Simulation summary

(101)-oriented alpha-cristobalite SiO2 with a silanol number of 4.9 OH/nm2 (all single silanols), reaction O-ZrCl3* + H → O-ZrCl2* + HCl (ligand's removal by a hydrogen atom; following O-H* + ZrCl4 → O-ZrCl3* + HCl; the grafted Zr is bonded to one O and one OH of the surface), cell area 1.63 nm²; r2SCAN+rVV10; zero-point energy correction to the activation barrier from the adsorbed state 0.01 eV; change in zero-point energy from the separated reactants to the transition state 0.03 eV; ZPE(separated products) − ZPE(separated reactants) 0.14 eV
Si(111) with one H bonded to every outermost Si atom, etch step (*Si)SiH2(OH) + HF(g) + H2O(g) → *SiH + H2O(g) + SiH2F(OH)(g) (HF breaking the last Si-Si back bond, with H2O as the proton's relay), 1.15 nm² supercell; r2SCAN+rVV10; zero-point correction to the activation barrier from the adsorbed state 0.00 eV; ZPVE correction to the saddle-point energy relative to isolated reactants 0.18 eV; zero-point energy correction to the co-adsorption energy of the reactant pair before reaction 0.19 eV; ΔE_ZPE for the reaction, from isolated reactants to isolated products 0.02 eV